Computed values

DFT (PBEsol) gives Ga2AsP (Cmmm, orthorhombic) a max. Γ phonon freq. (computed cell) of 379.8 cm^-1 and a mixing energy relative to GaAs and GaP in the P42/mnm structure of 3.994 meV atom⁻¹.
DFT (PBEsol) predicts that Cs2ScInBr6 (R-3, rhombohedral) has a ΔE_f of -1.71 eV atom⁻¹.
DFT (PBEsol) predicts that Mo4C3Si (Pmm2, orthorhombic) has an electron-phonon coupling constant λ of 0.367 and a mean free path of electrons at room temperature of 6.810 nm.
HSE06 hybrid DFT gives MgZn2SbS4 (I-42m, tetragonal) a ΔE_f of -0.59 eV atom⁻¹.
DFT-LDA predicts that RbLi2SbBr6 (R-3) (+0.8% biaxial strain in the (0001) plane) has a calculated bandgap energy of 2.81 eV.
SOGGA predicts that Eu4AgAs (Cmmm, orthorhombic) (remark: doubtful: it includes the strain energy of another functional's geometry) has a ΔE_f of -0.50 eV atom⁻¹.
r2SCAN meta-GGA gives Mg3Cd2ZnS6 (P-4m2, tetragonal) (remark: without LO-TO splitting) a highest-frequency Γ mode without LO–TO splitting of 402 cm^-1.
HSE06 hybrid DFT predicts that VPt2Se4Te2 (C2/m, monoclinic) has a calculated bandgap energy of 0.00 eV.
TASK predicts that YSc2AlN4 (R-3m, rhombohedral) (biaxially strained by +1.6% in the (10-10) plane) has a calculated bandgap energy of 1.06 eV.
r²SCAN+rVV10 predicts that Sn2TeMoS8 (P3m1, trigonal) has a lowest zone-center optical phonon frequency (negative if imaginary) of -82.54 cm^-1.
DFT (PBEsol) gives CaPtSiN (P4/nmm, tetragonal) a volume of 15.7 Å^3/atom.
DFT (PBEsol) predicts that Sr2Ca (I4/mmm) (remark: doubtful: the average over energy may be far from the value at the Fermi level itself, and can even change the other way) has an electronic DOS in a window of about ±0.2 eV centered on the Fermi energy of 1.162 states/eV per atom.